{"formula": "antimony sesquioxide (Sb2O3)", "sg": "P21/m, no. 11", "case": "at 4 GPa", "xc": "LDA (VWN)", "remark": "doubtful", "hole conductivity effective mass (directional harmonic mean) [m_0]": 1.063}